{"formula": "LaGa2", "sg": "P6/mmm", "case": "on the lattice of YGa2", "xc": "MACE-MPA-0 (machine-learned potential)", "bulk modulus B [GPa]": 88}